Calculated properties

rubidium yttrium sulfide (RbYS2) (R-3m), (10-11) surface by r2SCAN meta-GGA => surface formation energy 0.6 J/m²
Zn2Ti3O8 (P4332), V on Ti's site by the study of a defect in DD-RSH-CAM (with r²SCAN's lattice and size correction) => defect acceptor level above the VBM (DD-RSH-CAM) 3.51 eV, min(ET − EV, EC − ET) for the deepest defect level in DD-RSH-CAM 2.45 eV
yttrium silver aluminum oxide (YAg8Al7O16) (P-3m1) by r²SCANh => theoretical band-gap energy 2.6 eV
indium tungsten oxide (In2WO6) (P321) by r2SCAN meta-GGA => E_f -2.1 eV atom⁻¹
indium niobium oxide (InNbO3) (I41md) by r2SCAN meta-GGA => magnetic moment 0.0 Bohr magnetons per atom
Ag16Al7SbB8O32 (I-4) by HSE06 hybrid DFT => mean atomic volume 11 A^3/atom
palladium lead silicide (Pd16PbSi15) (Cm) by r2SCAN meta-GGA => mass density 7.96 g/cm³, decomposition energy (negative if stable) 43 meV atom⁻¹, energy of cohesion 4.80 eV atom⁻¹, density of states at the Fermi energy 0.26 per eV per atom
aluminum vanadium oxide (AlVO3) (R3c) by r²SCAN+U => mass density 4.48 g/cm³, decomposition energy (negative if stable) 42 meV atom⁻¹
Pd5Bi2 intermetallic (C2/m) by r²SCAN+rVV10 => bulk elastic modulus 134 GPa
lead chloride (PbCl2) (Fm-3m) by r²SCAN+rVV10 => mass density 5.48 g/cm³, decomposition energy (negative if stable) 34 meV atom⁻¹, energy of cohesion 3.34 eV atom⁻¹; vs expt.: PbCl2 (Pnma): density 5.85 g/cm³ (293 K), cohesive energy 797.8 kJ/mol (standard enthalpy of atomisation at 298 K)
scandium molybdenum oxide (ScMoO4) (Pbcn) by PBE0 => PBE0 band gap 2.09 eV
NaV2O4 (Pnma), neutral O vacancy, O-rich by r2SCAN meta-GGA => E_form 4.7 eV